- BaSr3Cu2O6 (C2): DFT-LDA (remark: doubtful: it includes the strain energy of another functional's geometry) energy of mixing from Ba2CuO3 and Sr2CuO3 in the Immm structure 20.78 meV/atom
- TiSn2PtSe8 (#10), neutral Se_Sn center (site 2 of 2), 24-site supercell, all Δμ = 0 relative to the elemental phases: PET-MAD-S 1.6 (machine-learned potential) (remark: doubtful: it includes the strain energy of another functional's geometry) formation energy 1.90 eV
- YGaAl2N4 (#6), neutral V_N center (next to 1 Al, 2 Ga and 1 Y), 32-site supercell, all Δμ = 0 relative to the elemental phases: r²SCAN formation energy 3.18 eV
- Hf3Zn3N (Fd-3m), Co substituting for Zn (12-fold site), 1 in 12: MACE-MPA-0 (machine-learned potential) substitution energy -0.13 eV
- Ba6IrO2 (C2/m): HSE (remark: doubtful: it includes the strain energy of another functional's geometry) formation energy -1.18 eV per atom
- Ti4Pt5Zn (#123), (101) face, thickness t = 11.1 Å: r2SCAN+SOC density of states within about 0.2 eV of the Fermi level 0.754 states/eV per atom
- MnCo3 (#166), (0001) face, thickness t = 3.9 Å: GGA-PBEsol mean distance to the nearest neighbour 2.378 Å, distance between the film's outermost nuclei 2.688 Å, shortest distance between two atoms 2.344 Å
- Ag2TeSe4 (#55), Nb_Te center, substitution level 1/4: HSE (remark: doubtful: it includes the strain energy of another functional's geometry) substitution energy -2.53 eV
- VPd2Cu (#123), (110) face, thickness t = 9.6 Å: r²SCAN work function 4.57 eV
- zincblende gallium(III) antimonide (#216), C_Ga center, substitution level 1/16: HSE calculated gap between filled and empty levels 0.000 eV
- MnRh5Se8 (#119), S_Se center (next to 4 Rh), substitution level 1/16: GGA-PBEsol substitution energy -0.19 eV
- NaH3PNO3 (#173): HSE calculated widest gap near the Fermi level 7.079 eV, calculated gap between filled and empty levels 7.079 eV